r2SCAN+U gives cubic PbVO₃ [No. 221] an electric field gradient V_zz at Pb of 0.00 ×10²¹ V/m², an electric field gradient V_zz at V of 0.00 ×10²¹ V/m², an electric field gradient V_zz at O of 2.50 ×10²¹ V/m², an electric field gradient asymmetry η at the oxygen nucleus of 0.00, a magnitude of e²qQ/h at the O site of 1.55 MHz and a highest O NQR frequency of 0.465 MHz.

r²SCAN predicts that Y2Rh4AlGe3 [P-4m2] has an electric field gradient V_zz at Y of 2.82 ×10²¹ V/m², an electric field gradient asymmetry η at the yttrium nucleus of 0.61, an electric field gradient V_zz at Al of -1.28 ×10²¹ V/m², an electric field gradient asymmetry η at the aluminum nucleus of 0.00, a magnitude of e²qQ/h at the Al site of 4.53 MHz and a highest Al NQR frequency of 1.36 MHz.